Computed values

According to PBE, Zr_Al (4-fold site) in theta-Al2O3 (1/12 substitution) has an energy of substitution of 2.33 eV. At the PBEsol level, N_C (4-fold site) in Al3InC3 (P-6m2, hexagonal) (1/12 substitution) shows an energy of substitution of -2.96 eV. At the PET-OMat-S (machine-learned potential) level, Si_Al (next to 8 Al and 4 Cu) in Al3Cu (C2/m, monoclinic) (1/27 substitution) shows an energy of substitution of 0.46 eV. At the AM05 level, In_Si in Si4Ge3C (P-43m, cubic) (1/16 substitution) (remark: doubtful: it includes the strain energy of another functional's geometry) shows an energy of substitution of 0.71 eV. According to LDA, Tl_Cd (next to 3 S and 1 Te) in ZnMgCd2S3Te (Pm, monoclinic) (1/8 substitution) (remark: doubtful: it includes the strain energy of another functional's geometry) has an energy of substitution of 1.40 eV. According to PET-OMat-S (machine-learned potential), Ir_Co (14-fold site) in Co3Ru2Si5 (P4/mmm, tetragonal) (1/12 substitution) has an energy of substitution of 0.31 eV. At the PBE level, Ti_Ta in TaTe4 (C2/c, monoclinic) (1/6 substitution) shows an energy of substitution of -1.02 eV. According to PET-OMat-S (machine-learned potential), Ga_Mg in HgMgS2 (R3m, rhombohedral) (1/7 substitution) has an energy of substitution of 1.74 eV. At the PBEsol level, P substituting for N (next to 4 Ga) in InGa4N5 (I-4) (1 in 15) (remark: doubtful: the cell isn't fully relaxed) shows an energy of substitution of 1.59 eV. At the MACE-MPA-0 (machine-learned potential) level, P_Si (site 2 of 5) in SnSi5 (P3m1, trigonal) (1/20 substitution) shows an energy of substitution of 0.10 eV. At the SevenNet-l3i5 (machine-learned potential) level, N_O (site 1 of 4) in SnTi2Sr3O9 (P4/mmm, tetragonal) (1/18 substitution) shows an energy of substitution of 4.90 eV. According to WC, Ag_Au in CdAu2Ca (Fm-3m, cubic) (1/16 substitution) (remark: doubtful: it includes the strain energy of another functional's geometry) has an energy of substitution of 0.58 eV. At the PBEsol level, Mn_Cu in BiCo2CuO4 (P-1, triclinic) (1/4 substitution) shows an energy of substitution of -0.37 eV. According to MACE-MPA-0 (machine-learned potential), O_N (site 2 of 6) in Al2GaIn3N6 (P1, triclinic) (1/12 substitution) has an energy of substitution of -2.73 eV. At the LDA level, Si substituting for Al in GaAlO3 (R-3) (1 in 8) (remark: doubtful: it includes the strain energy of another functional's geometry) shows an energy of substitution of 3.64 eV. At the PBEsol level, Zr substituting for La in rhombohedral LaAlO3 (R-3c) (1 in 8) shows an energy of substitution of 3.29 eV. According to PBE, Se_As (site 4 of 4) in AlGaAs2 (P1, triclinic) (1/16 substitution) (remark: doubtful: it includes the strain energy of another functional's geometry) has an energy of substitution of 0.41 eV. According to PW91, In_W (site 2 of 2) in WN (P6_3/mmc, hexagonal) (1/16 substitution) (remark: doubtful: it includes the strain energy of another functional's geometry) has an energy of substitution of 2.34 eV. According to PBE, Au substituting for Cd in Li2CdPb (Fm-3m) (1 in 8) (remark: doubtful: it includes the strain energy of another functional's geometry) has an energy of substitution of -0.33 eV. According to PET-OMat-S (machine-learned potential), Sr_Y in PbFCl-type YOCl (1/8 substitution) has an energy of substitution of 2.48 eV. According to PET-OMat-S (machine-learned potential), Fe_Pt in tetragonal Pt2Si (1/16 substitution) has an energy of substitution of 0.69 eV. At the PET-OMAD-S (machine-learned potential) level, Sn_P (site 1 of 2) in Zn3P2 (Ia-3, cubic) (1/16 substitution) shows an energy of substitution of 1.64 eV. At the PBE level, In substituting for Ge in Ge3Si3N8 (R3) (1 in 6) shows an energy of substitution of 2.50 eV. At the PET-OMAD-S (machine-learned potential) level, Nb_Ti (3-fold site) in Al2W3Ti3C4 (P-3m1, trigonal) (1/12 substitution) shows an energy of substitution of 0.79 eV. At the PET-OMat-S (machine-learned potential) level, Ca_La in LaMg3 (Fm-3m, cubic) (1/8 substitution) shows an energy of substitution of 0.36 eV. At the PET-OMat-S (machine-learned potential) level, Co_Ag in In3Ag (P6_3/mmc, hexagonal) (1/6 substitution) shows an energy of substitution of 1.06 eV. According to PET-OMAD-S (machine-learned potential), V substituting for Ta in TaNb2WRu2 (P4mm) (1 in 4) has an energy of substitution of 0.33 eV. According to PBEsol, Ni_Si (8-fold site) in Ca5Si3 (Fmmm, orthorhombic) (1/12 substitution) has an energy of substitution of 1.92 eV. According to PBEsol, Cl_C in TiHf2CN2 (P3m1, trigonal) (1/4 substitution) (remark: doubtful) has an energy of substitution of 1.77 eV. According to r2SCAN+D3(BJ), Sb_Se in Sn2S3Se (P3m1, trigonal) (1/4 substitution) has an energy of substitution of 1.90 eV. According to PBE, O_N in In2NP (P3m1, trigonal) (1/9 substitution) (remark: doubtful) has an energy of substitution of -2.59 eV. According to PET-OMat-S (machine-learned potential), Hg substituting for Al (next to 2 P and 2 Sb) in Al3PSb2 (Cm) (1 in 15) has an energy of substitution of 1.10 eV.